DFT results

Task: estimate the transition-state theory with Eckart tunneling on r2SCAN-D4//ωB97X-D3(BJ) result for the gas-phase protolysis NbCp(CO)4 + CH3OH → Nb(CH3O)(CO)4 + CpH (remark: the same calculation in ωB97M-V missed its lab check on rates).
Answer: log10 k at 100 °C (high-pressure limit, k in cm³ molecule⁻¹ s⁻¹) -27.7, log10 k at 200 °C (high-pressure limit, k in cm³ molecule⁻¹ s⁻¹) -25.0, log10 k at 300 °C (high-pressure limit, k in cm³ molecule⁻¹ s⁻¹) -23.1 and log10 k at 400 °C (high-pressure limit, k in cm³ molecule⁻¹ s⁻¹) -21.8

Task: estimate the transition-state theory with Eckart tunneling on PBE0-D3(BJ)//ωB97X-D3(BJ) result for gas-phase abstraction from In(CH3)3 by NH2 to form In(CH2)(CH3)2 and NH3.
Answer: log10 k at 100 °C (high-pressure limit, k in cm³ molecule⁻¹ s⁻¹) -15.0, log10 k at 200 °C (high-pressure limit, k in cm³ molecule⁻¹ s⁻¹) -14.8, log10 k at 300 °C (high-pressure limit, k in cm³ molecule⁻¹ s⁻¹) -14.6 and log10 k at 400 °C (high-pressure limit, k in cm³ molecule⁻¹ s⁻¹) -14.4